Simulation summary

Compound, Space group, Case, Functional, Remark, Result, experiment
CaYZn2, Fm-3m, -, rMS-RPBEl, -, average DOS within approximately ±0.2 eV of the Fermi level 0.613 states/eV per atom; mean Fermi speed 5.255 10⁵ m/s, -
Zr2CSn, R-3m, -, DFT (r2SCAN), -, ΔE_f -0.9 eV/atom, -
CaHf2Pt3, P4/mmm, -, MACE-MPA-0 (machine-learned potential), -, atomic volume 20 Å³/atom, -
Sr4Ir4TlCdSi2, I4mm, -, DFT (PBEsol), -, atomic volume 24 Å³/atom, -
Cs2KOI, P4/mmm, -, r2SCAN+D4, -, electron effective mass m* 0.41 m_0, -
Sc2GeS, P63/mmc, -, HISS, -, atomic volume 20 Å³/atom, -
Ba2CaSnSe2S2, P2/m, -, TPSS, doubtful: it includes the strain energy of another functional's geometry, alloy formation enthalpy from the P2/m parent compounds Ba2CaSnSe4 and Ba2CaSnS4 15.96 meV atom⁻¹, -
Zr4Si3Ge5, Cm, -, DFT (r2SCAN), -, mass density 6.354 g/cm^3; avg. NN distance r_NN 2.634 angstrom; unit cell dimension a 7.527 angstrom; b-axis length 7.453 angstrom; lattice parameter c 7.798 angstrom; conventional unit-cell parameter β 104.0 °, -
Ti3MoRu2, P4/mmm, -, DFT (PBEsol), -, basal-plane ρλ 7.903 10⁻¹⁶ Ω m²; out-of-plane (c-axis) ρλ product 12.93 10⁻¹⁶ Ω m²; Poisson's ratio ν_H in the Hill approximation 0.320; aggregate compressional wave velocity V_P 6.311 km s⁻¹; transverse acoustic velocity v_T in polycrystalline form 3.246 km s⁻¹; Debye temperature from elastic wave velocities 443.6 K, -
TlCdInBr6, P312, -, r2SCAN+rVV10, -, atomic volume 34 Å³/atom, -
wurtzite aluminum nitride, -, "ε_[0001] = +1%, uniaxial", DFT (r2SCAN), -, unit cell dimension a 3.099 angstrom; lattice parameter c 5.025 angstrom; mass density 3.257 g/cm^3; avg. NN distance r_NN 1.889 angstrom; minimum first-shell distance around N 1.889 angstrom; first-shell N bond distance (max.) 1.907 angstrom, "unstrained AlN (P63mc): density 3.3 g/cm³ (ceramic, 99% purity); unstrained AlN (wurtzite, P63mc): a = 3.112 Å (300 K)"
Ge4C, R3m, -, PET-OMat-S (machine-learned potential), without LO-TO splitting, highest-frequency Γ mode without LO–TO splitting 604 1/cm, -
Li2TlI3, P-4m2, external pressure of 1 GPa, TASK, -, calculated E_g^dir 4.876 eV, -
CsKCd2SPo2, Cm, "biaxial ε_∥ = +2.4%, (001) plane", r2SCAN+rVV10, -, atomic volume 37 Å³/atom, -
Ta8Ag, I4/mmm, -, hybrid DFT (HSE06), -, average DOS within approximately ±0.2 eV of the Fermi level 0.636 states/eV per atom, -
Lu4Au3Li, P4/mmm, -, DFT (LDA), -, average DOS within approximately ±0.2 eV of the Fermi level 0.527 states/eV per atom, -
YAgSe2, C2/m, -, MACE-MPA-0 (machine-learned potential), -, ΔE_f -1.2 eV/atom, -
SrRuO4F, C2/m, with the lattice vectors of CaRuO4F, HISS, -, largest on-site spin moment 0.457 Bohr magnetons, -
Rh2PtNiAl4, R-3m, "[1-100], [0001] shear strain component = +4.5%", MACE-MPA-0 (machine-learned potential), without LO-TO splitting, highest-frequency Γ mode without LO–TO splitting 320 1/cm, -
KAgSe, P6_3/mmc, -, r2SCAN0, -, calculated band gap 2.0 eV, -
GePTe3, R-3, "biaxial ε_∥ = +3%, (0001) plane", r2SCAN+D3(BJ), doubtful: it relaxed to a cell whose proportions differ from the given one's by over 8%; without LO-TO splitting, highest-frequency Γ mode without LO–TO splitting 295 1/cm, -
Ti3MnFe2, P4/mmm, -, PET-OMat-S (machine-learned potential), -, bulk modulus B 179 GPa, -
ZnGaAsS, R3m, "biaxial ε_∥ = +1.5%, (0001) plane", DFT (LDA), -, strain energy per atom 4.773 meV atom⁻¹; mean in-plane stress (negative in compression) 2.458 GPa, -
RuCu4Al5, P4/mmm, -, r2SCAN+rVV10, -, atomic volume 13 Å³/atom, -